DFT results

| Crystal | Symmetry | Functional | Density of states within about 0.4 eV of the Fermi level [states/eV per atom] | Shear modulus (Hill average) [GPa] | Young's modulus (Hill average) [GPa] | Poisson's ratio (Hill average) | Longitudinal speed of sound in a polycrystal [km/s] | Transverse speed of sound in a polycrystal [km/s] |
|---|---|---|---|---|---|---|---|---|
| Pt3Cu2In | Cmmm, no. 65 | PBEsol | 0.419 | 63.98 | 174.0 | 0.360 | 4.300 | 2.012 |